r2SCAN meta-GGA run on tetragonal CaPd2As2 (I4/mmm), (103) face, Pd-terminated, with As beneath finished: average surface stress (fxx + fyy)/2 (positive in tension) = 1.0 N/m
r²SCAN+rVV10 run on CuC2N3 (Cmcm), (110) surface, ending in N over 2 C finished: average surface stress (fxx + fyy)/2 (positive in tension) = 0.0 N/m
r²SCAN+U run on cubic Ni2Sc2O7 (Fd-3m), (100) face, terminated by a half layer of Ni2Sc2, with O beneath finished: average surface stress (fxx + fyy)/2 (positive in tension) = 1.4 N/m
r2SCAN meta-GGA run on C15 TaV2 (Fd-3m), (311) surface, ending in half a plane of V over Ta finished: average surface stress (fxx + fyy)/2 (positive in tension) = 3.1 N/m
r2SCAN meta-GGA run on cubic PdH (Fm-3m), (331) face, terminated by a half layer of H, with Pd beneath finished: average surface stress (fxx + fyy)/2 (positive in tension) = 1.1 N/m
r2SCAN meta-GGA run on monoclinic ordered Y3PTe0.5Se1.5 (C2/m), (11-2) face, Y6P2TeSe3-terminated, with Y6P2TeSe3 beneath finished: average surface stress (fxx + fyy)/2 (positive in tension) = 1.5 N/m
r2SCAN meta-GGA run on orthorhombic Y3Ag2Al3 (Cmcm), (100) face, Y3Ag2Al3-terminated, with Y3Ag2Al3 beneath finished: average surface stress (fxx + fyy)/2 (positive in tension) = 1.2 N/m
r2SCAN meta-GGA run on orthorhombic Ba2YCu2CoO7 (Pmmm), (011) face, terminated by a half layer of O, with CuO beneath finished: average surface stress (fxx + fyy)/2 (positive in tension) = 0.7 N/m
r2SCAN meta-GGA run on KHg2-type SrAl2, (101) face, Sr-terminated, with 2 Al beneath finished: average surface stress (fxx + fyy)/2 (positive in tension) = 0.9 N/m
r2SCAN meta-GGA run on orthorhombic LiSiB6 (Cmce), (010) face, Li-terminated, with Si beneath finished: average surface stress (fxx + fyy)/2 (positive in tension) = 0.1 N/m
r2SCAN meta-GGA run on tetragonal Nb3B2 (P4/mbm), (110) face, terminated by a half layer of Nb, with Nb beneath finished: average surface stress (fxx + fyy)/2 (positive in tension) = 3.0 N/m
r2SCAN meta-GGA run on YCoC (P42/mmc), (001) surface, ending in half a plane of Y over CoC finished: average surface stress (fxx + fyy)/2 (positive in tension) = 0.9 N/m
r2SCAN meta-GGA run on orthorhombic Sr4Pd5P5 (Cmcm), (152) face, terminated by 2 P, with 2 P and PdP beneath finished: average surface stress (fxx + fyy)/2 (positive in tension) = 0.5 N/m
r2SCAN meta-GGA run on monoclinic Ta7Mo (C2/m), (001) face, terminated by a half layer of Mo, with Ta beneath finished: average surface stress (fxx + fyy)/2 (positive in tension) = 2.0 N/m
r²SCAN+rVV10 run on monoclinic Sr3ScSb3 (P21/c), (010) face, Sb-terminated, with Sr, a half layer of Sr, a half layer of Sr and ScSb2 beneath finished: average surface stress (fxx + fyy)/2 (positive in tension) = 0.0 N/m
r²SCAN+U run on triclinic Ag2Co3(P2O7)2 (P-1), (001) face, O-terminated, with Ag beneath finished: average surface stress (fxx + fyy)/2 (positive in tension) = 1.3 N/m
r2SCAN meta-GGA run on D1a WNi4, (110) face, Ni-terminated, with Ni and W beneath finished: average surface stress (fxx + fyy)/2 (positive in tension) = 1.5 N/m
r2SCAN meta-GGA run on rhombohedral K2LiAlH6 (R-3m), (01-12) face, K-terminated, with H beneath finished: average surface stress (fxx + fyy)/2 (positive in tension) = 0.1 N/m
r2SCAN meta-GGA run on triclinic Ag2BiS3 (P-1), (-111) face, AgBi-terminated, with 2 S beneath finished: average surface stress (fxx + fyy)/2 (positive in tension) = 0.3 N/m
r2SCAN meta-GGA run on orthorhombic Ag2CdGeS4 (Pmn21), (110) face, Cd-terminated, with S beneath finished: average surface stress (fxx + fyy)/2 (positive in tension) = -0.2 N/m
r2SCAN meta-GGA run on tetragonal YCo2Ge2 (I4/mmm), (001) face, terminated by a half layer of Y, with Ge beneath finished: average surface stress (fxx + fyy)/2 (positive in tension) = 0.5 N/m
r2SCAN meta-GGA run on CaAu2Ge2 (I4/mmm), (101) surface, ending in half a plane of Ca over Au finished: average surface stress (fxx + fyy)/2 (positive in tension) = 1.3 N/m
r2SCAN meta-GGA run on monoclinic In2F3 (C2/m), (110) face, F-terminated, with In beneath finished: average surface stress (fxx + fyy)/2 (positive in tension) = 0.3 N/m
r2SCAN meta-GGA run on monoclinic La3InO3 (C2/m), (010) face, La3InO3-terminated, with La3InO3 beneath finished: average surface stress (fxx + fyy)/2 (positive in tension) = -0.1 N/m